| Compound | Space group | System | Method | Remark | Result | expt. |
|---|---|---|---|---|---|---|
| ZnPS3 | R-3 | freestanding sheet, N = 2 layers | LDA | - | VBM depth below vacuum 6.2 eV | - |
| TaNb3As2P2 | C2 | S-for-As substitution (site 2 of 2), 1 in every 8 substituted | PET-MAD-S 1.6 (machine-learned potential) | - | substitutional energy -0.7 eV | - |
| Sn2SSe3 | Pmn21 | sheet, 2 layers | rev-vdW-DF2 | doubtful | electron affinity 5.5 eV | - |
| PtAgCu2 | P4/mmm | - | EAM (force field) | doubtful: it relaxed to a cell whose proportions differ from the given one's by over 8%; without LO-TO splitting | top zone-centre optical mode 222 cm⁻¹ | - |
| Au3In5Sb | Imm2 | - | BEEF-vdW | - | heat of formation -0.1 eV atom⁻¹ | - |
| HfSn2S4Se2 | C2/m | - | rVV10 | - | Hill shear modulus 18.79 GPa; Hill Young's modulus EH 47.76 GPa; polycrystalline Poisson's ratio ν (Hill average) 0.271 | - |
| Ta6Ru7 | R-3m | neutral Ru vacancy (6-fold site), 52-atom cell | r²SCAN | - | electronic DOS in a window of about ±0.4 eV centered on the Fermi energy 1.066 states/eV per atom | - |
| LaPdP | P63/mmc | Zn substituting for Pd, 1 in 8 | HSEsol+SOC | doubtful | electronic DOS in a window of about ±0.4 eV centered on the Fermi energy 0.380 states/eV per atom | - |
| TiTaSn | - | thin (001)-oriented layer, thickness ~7 Å, Sb replacing the outermost Sn atoms | PBEsol+DMFT | - | largest persistent d-electron local moment in the paramagnet 0.284 μB; largest equal-time local magnetic moment of any d shell 1.674 μB; ratio of the quasiparticle effective mass to the band mass 1.238 | - |
| GaAl4N5 | I-4 | - | TASK | - | theoretical lowest direct band-gap energy E_dir 4.986 eV | - |
| CuCd2InSe4 | Cm | (010) slab, film 8.4 angstroms in thickness | r²SCAN | - | VBM depth below vacuum 5.2 eV | - |
| YIn2GaAl3N7 | Cm | - | PET-MAD-S 1.6 (machine-learned potential) | - | transverse sound velocity vt of the polycrystalline aggregate 3.773 km s⁻¹; Debye characteristic temperature from elastic data 535.6 K | - |
| RbGdTe4 | P4/nbm | (100) slab, film 6.8 angstroms in thickness | HSEsol | - | net spin moment 1.2 μB per atom | - |
| TaSnS4 | P21/m | V substituting for Ta, 1 in 4 | HSE06+D3(BJ) | - | electronic DOS in a window of about ±0.4 eV centered on the Fermi energy 0.070 states/eV per atom; spin polarization around the Fermi energy -55.69 %; net magnetic moment of the simulation cell (spin only) 2 μB; largest local spin magnetic moment μ_spin 2.147 μB | - |
| YbPd5 | P6/mmm | - | LAK | - | electronic DOS in a window of about ±0.4 eV centered on the Fermi energy 0.756 states/eV per atom | - |
| Y3RhPd2Sn3 | P31m | - | mBEEF | - | electronic DOS in a window of about ±0.4 eV centered on the Fermi energy 0.392 states/eV per atom | - |
| ZrTiB4 | P6/mmm | (11-20) surface, 4.6 Å film | r²SCAN+D3(BJ) | - | surface formation energy 4.1 J/m2 | - |
| CdSiP2 | I-42d | - | HSE06 | - | bulk modulus K 84 GPa | bulk modulus = 97 GPa (chalcopyrite) |
| Rb2NaIrCl6 | P-3m1 | (11-20) surface, 10.5 Å film | r²SCAN+SOC | - | surface formation energy 0.2 J/m2 | - |
| CuGe2P3 | Cc | (010) slab, film 5.7 angstroms in thickness | HSEsol | - | theoretical E_gap 0.0 eV | bulk CuGe2P3 (phase not stated): band gap = 0.9 eV (298 K) |
| RhIn2 | Fm-3m | (110) slab, film 11.1 angstroms in thickness | r²SCAN | - | surface formation energy 1.0 J/m2 | - |
| Pb3Sn2SeTe4 | Cm | As-for-Te substitution (site 2 of 4), 1 in every 12 substituted | r²SCAN | - | substitutional energy 1.1 eV | - |
| TiRh4ZnInGa | I-4m2 | - | PET-MAD-S 1.6 (machine-learned potential) | - | Hill shear modulus 57.54 GPa; Hill Young's modulus EH 155.7 GPa; max. Γ phonon freq. (computed cell) 274.0 cm⁻¹; alloy formation enthalpy from the P4/mmm parent compounds TiRh4Zn2Ga and TiRh4In2Ga 3.521 meV per atom; polycrystalline Poisson's ratio ν (Hill average) 0.353; longitudinal wave velocity of the polycrystalline aggregate 4.995 km s⁻¹ | - |
| Mg2CaZnO4 | Pmm2 | - | PBEsol | - | theoretical E_gap 2.5 eV | - |